DFT results

[r²SCAN] Nb1 S1 Se5 Sn2, two-dimensional crystal: electronic density of states near the Fermi level (within about 0.2 eV) = 0.204 states/eV per atom